Calculated properties

We ran r²SCAN on Cu2Pd3Sc2 [#12] and found that its cell volume per atom is 15.4 Å³ per atom.
We ran r²SCAN on O6Sr3Ta [#12] and found that its cell volume per atom is 15.5 Å³ per atom.
We ran r²SCAN on Ca5MgCu2 [Immm] and found that its cell volume per atom is 31.1 Å³ per atom.
When AgAuTe [#216] is calculated with r²SCAN, the cell volume per atom is 23.9 Å³ per atom.
When C7H3FIN [#2] is calculated with r²SCAN+rVV10, the cell volume per atom is 14.1 Å³ per atom.
When In2Sr3Zn [#65] is calculated with r²SCAN, the cell volume per atom is 32.2 Å³ per atom.
When BiPSc4Se2 [#10] is calculated with r²SCAN, the cell volume per atom is 21.7 Å³ per atom.
When Y2MnScS6 [P21/c] is calculated with r²SCAN, the cell volume per atom is 20.4 Å³ per atom.